Simulation summary

We ran r2SCAN on neutral v_Cr in cubic Cr1 Cu7 [Fm-3m] (Cu-rich limit, 32-atom supercell) and found that its ΔE_f is 1.33 eV.

We ran r²SCAN+SOC on neutral v_Pt in rhombohedral Ga6 Hf1 Pt1 [R-3m] (32-atom cell, μ_i = μ_i(pure element)) (remark: doubtful: it includes the strain energy of another functional's geometry) and found that its ΔE_f is 2.18 eV.

When neutral Sb_i in rhombohedral ordered InP0.25Sb0.75 [R3m] (32-atom cell, μ_i = μ_i(pure element)) is calculated with HSE06 (remark: doubtful: it includes the strain energy of another functional's geometry), the ΔE_f is 2.30 eV.

When neutral v_Al in cubic Al1 Zn7 [Fm-3m] (Al-rich limit, 32-atom supercell) is calculated with r2SCAN (remark: doubtful), the ΔE_f is 0.46 eV.